{"compound": "LiBO2", "space_group": "P2_1/c, no. 14", "system": "-1.5% axial strain in the [001] direction", "method": "PBEsol", "electron band mass [m_0]": 0.62}